RPA@r2SCAN predicts that BaCa2Zn3O3S3 (space group R3) has an enthalpy of formation of -2.11 eV per atom.

r2SCAN gives Ba2AlO3Br (space group P4/nmm) an enthalpy of formation of -2.94 eV per atom.

SevenNet-l3i5 (machine-learned potential) predicts that Li2PtO3 (space group C2/m) has an enthalpy of formation of -1.33 eV per atom.

PET-OMat-S (machine-learned potential) predicts that Ag2CuSbS4 (space group I-42m) has an enthalpy of formation of -0.14 eV per atom.

MACE-MPA-0 (machine-learned potential) gives Nb4GaSi (space group I422) an enthalpy of formation of -0.45 eV per atom.

optB88-vdW gives CaCu4As2 (space group R-3m) (remark: doubtful: it includes the strain energy of another functional's geometry) an enthalpy of formation of -0.35 eV per atom.

PBEsol predicts that BaCuZnAl (space group R3m) has an enthalpy of formation of -0.21 eV per atom.

TPSS gives Ni4AuAl3 (space group P4/mmm) (remark: doubtful: it includes the strain energy of another functional's geometry) an enthalpy of formation of -0.50 eV per atom.

r2SCAN gives FeCoNi2 (space group P4/mmm) an enthalpy of formation of -0.11 eV per atom.

PBEsol gives CrPtS2 (space group R-3m) an enthalpy of formation of -0.50 eV per atom.

r2SCAN gives BaSrZr2O6 (space group I-42m) an enthalpy of formation of -3.58 eV per atom.

PBEsol predicts that MgZnPt2O6 (space group R3) has an enthalpy of formation of -1.17 eV per atom.

PBEsol gives B2NP (space group Pmc2_1) an enthalpy of formation of -0.46 eV per atom.

LDA gives CuZnGa (space group P-62m) (remark: doubtful: it includes the strain energy of another functional's geometry) an enthalpy of formation of -0.02 eV per atom.

SevenNet-l3i5+D3(BJ) (machine-learned potential) gives RbPbTlBr6 (space group P312) an enthalpy of formation of -1.12 eV per atom.

HSE06 gives ZnCd2HgS4 (space group P-42m) an enthalpy of formation of -0.69 eV per atom.

r2SCAN+D4 gives Ba2Zn2OSe2F2 (space group I4/mmm) an enthalpy of formation of -2.40 eV per atom.

LDA predicts that Sn3S5Te (space group P31m) has an enthalpy of formation of -0.44 eV per atom.

r2SCAN gives ordered In0.8Ga0.2N (space group R3m) an enthalpy of formation of -0.15 eV per atom.

r2SCAN+SOC predicts that CaNbP2 (space group R-3m) has an enthalpy of formation of -1.09 eV per atom.

LAK predicts that KRhO2 (space group R-3m) has an enthalpy of formation of -1.46 eV per atom.

r2SCAN gives NiAl4 (space group I4/mmm) an enthalpy of formation of -0.27 eV per atom.

LDA predicts that Cd2Ge2PSbAs2 (space group C2) (remark: doubtful: it includes the strain energy of another functional's geometry) has an enthalpy of formation of -0.01 eV per atom.

HSE06 gives YPt2Al (space group R-3m) (remark: doubtful: it includes the strain energy of another functional's geometry) an enthalpy of formation of -1.27 eV per atom.